DFT results

Within HSE, extra O atom at an interstitial site near the amorphous Al2O3/amorphous InGaZnO4 interface (amorphous InGaZnO4 layer, 0.5 Å away from interface 1, bonded to 1 oxygen when the charge is +2, and to 2 gallium and 1 zinc when it is -2) (remark: one site in one model; this method missed its lab check; includes rebonding) is found to have an energy of the vertical 0 → +1 charge transition level measured from the valence band edge of amorphous InGaZnO4 of 0.04 eV, a reorganisation energy released in charge state +1 after vertical charge transition from 0 of 1.26 eV and an offset ΔQ of the potential energy minima in the configuration coordinate diagram, +1/0 of 14.0 amu^½ Å.
near-interface oxygen vacancy in a-SiO2/a-InGaZnO4, structural model 2 (layer: amorphous InGaZnO4, distance from interface 2: 3.4 Å, bonded atoms: 1 Ga + 1 In + 1 Zn) was studied in HSE (remark: one site in one model; a metastable level; the glass itself may hold the carrier; this method missed its lab check; includes rebonding), where its energy of the vertical +1 → 0 charge transition level measured from the valence band edge of amorphous InGaZnO4 equals 3.32 eV, its reorganisation energy released in charge state 0 after vertical charge transition from +1 equals 1.26 eV, its energy of the vertical 0 → +1 charge transition level measured from the valence band edge of amorphous InGaZnO4 equals 0.27 eV, its reorganisation energy released in charge state +1 after vertical charge transition from 0 equals 1.79 eV and its offset ΔQ of the potential energy minima in the configuration coordinate diagram, +1/0 equals 16.9 amu^½ Å.
extra H atom at an interstitial site near the amorphous HfO2/amorphous InGaZnO4 interface (amorphous InGaZnO4 layer, 5.4 Å away from interface 2, bonded to 1 oxygen atom(s) when the charge is +1 and 1 when it is -1) was studied in HSE (remark: one site in one model; a metastable level; the glass itself may hold the carrier; the H stays a proton, with its electrons on the stack's own atoms; this method missed its lab check; includes rebonding), where its energy of the vertical -1 → 0 charge transition level measured from the valence band edge of amorphous InGaZnO4 equals 1.57 eV, its reorganisation energy released in charge state 0 after vertical charge transition from -1 equals 0.79 eV and its offset ΔQ of the potential energy minima in the configuration coordinate diagram, 0/-1 equals 20.7 amu^½ Å.